Computed values

1. rhombohedral ordered AlP0.5Sb0.5(11-20) slab (space group R3m), 6.2 Å film: DFT (r2SCAN) theoretical direct band gap 0.350 eV
2. cubic MgBa2SO6 (space group Fm-3m): HSE06@PBE theoretical direct band gap 3.316 eV
3. trigonal Bi2AcLi3(11-20) slab (space group P-3m1), 9.5 Å film: DFT (PBEsol) theoretical direct band gap 0.663 eV
4. tetragonal NbRbFr2Te4(100) slab (space group I-42m), 18.4 Å film: DFT (PBEsol) (remark: doubtful: the cells may differ in a second way, such as a distortion that only some of them made, so their differences needn't come from the stated change) theoretical direct band gap 1.148 eV